First-principles data

1. (101) ZnBeTe2 surface in I-42d, No. 122, top layer a half layer of Te, then Zn: r2SCAN+rVV10 occupied surface-state energy relative to the VBM 0.64 eV, onset of empty surface states below the bulk CB edge 0.25 eV, direction-averaged surface stress (tensile positive) 0.1 N/m
2. (11-1) Cr(SO4)F surface in C2/c, No. 15, top layer O, then S, O and 2 O: r2SCAN+U occupied surface-state energy relative to the VBM 0.85 eV, onset of empty surface states below the bulk CB edge 0.34 eV, direction-averaged surface stress (tensile positive) 0.7 N/m
3. (010) Sr2TmSbO6 surface in P2_1/c, No. 14, top layer O, then O and SrO: r²SCAN (remark: 4f levels left out) occupied surface-state energy relative to the VBM 0.80 eV, onset of empty surface states below the bulk CB edge 1.22 eV, direction-averaged surface stress (tensile positive) 0.7 N/m
4. (112) Ba3Hf2O7 surface in I4/mmm, No. 139, top layer Ba (out of BaO), then O (out of BaO) and 2 O: r²SCAN occupied surface-state energy relative to the VBM 0.13 eV, onset of empty surface states below the bulk CB edge 0.78 eV, direction-averaged surface stress (tensile positive) 1.1 N/m
5. (001) BaGeS3 surface in P2_1/c, No. 14, top layer BaS, then S: r2SCAN+rVV10 occupied surface-state energy relative to the VBM 0.39 eV, direction-averaged surface stress (tensile positive) -0.1 N/m
6. SrMnO(BO3) in Pnma, (101) surface, ending in O (out of SrO3) over B, SrO2 (out of SrO3) and Sr: r2SCAN+U occupied surface-state energy relative to the VBM 0.32 eV, direction-averaged surface stress (tensile positive) 0.2 N/m
7. (010) ordered In0.5Ga0.5N surface in Pmc2_1, No. 26, top layer N, then Ga: r²SCAN occupied surface-state energy relative to the VBM 0.37 eV, direction-averaged surface stress (tensile positive) -1.9 N/m
8. (001) CaBiVO5 surface in Pbca, No. 61, top layer O, then O: r²SCAN occupied surface-state energy relative to the VBM 0.29 eV, direction-averaged surface stress (tensile positive) 0.1 N/m